DFT results

When La8AsP3Te4 (R-3m) is calculated with r2SCAN+rVV10, the electric field gradient V_zz at As is 1.04 ×10²¹ V/m², the asymmetry parameter η of the As EFG tensor is 0.00, the modulus of the arsenic nuclear quadrupole coupling e²Qq/h is 7.81 MHz, the highest As NQR frequency is 3.91 MHz, the electric field gradient V_zz at P is 0.40 ×10²¹ V/m² and the asymmetry parameter η of the P EFG tensor is 0.07.
When Hf3Ni4Ge4 (Immm) is calculated with r2SCAN meta-GGA, the interband part of Im ε(ω) at a photon energy of 3 eV is 15 and the interband part of Im ε(ω) at a photon energy of 5 eV is 12.
When Sr₆N₃HCl₂ (P3̄m1, No. 164) is calculated with HSE06 hybrid DFT, the computed VBM–CBM gap is 2.9 eV.
We ran r2SCAN meta-GGA on Al₂AgPtLa (P4/nmm, No. 129) and found that its volume-specific absorption cross-section σ_abs/V of a small sphere in H₂O (400–700 nm) is 26 μm²/μm³ and its volume-specific absorption cross-section σ_abs/V of a small sphere in H₂O (700–1350 nm) is 5.4 μm²/μm³.
We ran r2SCAN meta-GGA on HfCaTlF₇ (Cmcm, No. 63) and found that its m_e* is 1.10 m₀.
When CoNi (Pnma) is calculated with r2SCAN meta-GGA, the interband part of Im ε(ω) at a photon energy of 3 eV is 13 and the interband part of Im ε(ω) at a photon energy of 5 eV is 4.0.
When CuP₄Se₃Cl (P2₁/c, No. 14) is calculated with r2SCAN meta-GGA, the band gap E_g neglecting spin-orbit coupling (r2SCAN) is 1.68 eV.
When Sc4CoIn3 (P4/mmm) is calculated with r2SCAN meta-GGA, the DOS at E_F is 0.39 per eV per atom.
We ran r2SCAN + SOC on K₅HCl₄ (R3̄m, No. 166) and found that its spin splitting of the valence band is 0.00 meV, its coefficient α of the SOC-induced valence-band spin splitting is 0.00 eV Å, its conduction-band spin splitting is 0.00 meV and its linear spin-splitting coefficient of the conduction band is 0.00 eV Å.
When Ag3TeF8 (C222) is calculated with HSE06 hybrid DFT, the computed minimum direct band gap is 0.37 eV.
We ran r2SCAN meta-GGA on Fe5Co6Ge (Immm) and found that its logarithmic volume derivative of the magnetic moment is 0.38 and its B is 195 GPa.
When AuPtMg₂ (P4/mmm, No. 123) is calculated with r2SCAN meta-GGA, the C11 is 194 GPa, the C12 is 44.8 GPa, the C13 is 91.8 GPa, the C33 is 163 GPa, the C44 is 65.5 GPa and the C66 is 6.3 GPa.
We ran HSE06 hybrid DFT on FeAuSb4 (P21/c) and found that its computed VBM–CBM gap is 0.0 eV.
When CuMn2(PO4)3 (P-1) is calculated with r2SCAN+U, the shortest P–O bond length is 1.49 Å, the shortest Mn–O bond length is 1.83 Å and the shortest Cu–O bond length is 1.92 Å.
When Fe₂SrOS₂ (Pmmn, No. 59) is calculated with r2SCAN meta-GGA, the hole effective mass along a is 4.5 m₀, the effective hole mass along the crystallographic c axis is 6.4 m₀ and the hole effective mass along the b axis is 20 m₀.
We ran r2SCAN+U on PuCeO₄ (R3̄m, No. 166) and found that its Pu spin moment magnitude (with SOC) is 3.48 Bohr magnetons and its total spin magnetization with SOC is 3.85 μB per formula unit.